Computed values

Σ11 (113) symmetric tilt grain boundary about the [1-10] axis in fluorite CoSi2, with Ti substituting for Co, boundary loaded with 2.13 solute atoms per nm² by r²SCAN (remark: the solute changed the boundary's structure) → nearest-neighbour Ti–Si spacing (minimum) 2.52 Å, nearest-neighbour Ti–Co spacing (minimum) 2.69 Å, Ti solute Bader net charge 1.38 e, extra boundary-normal displacement of the grains compared with the clean boundary (positive = expansion) -0.12 Å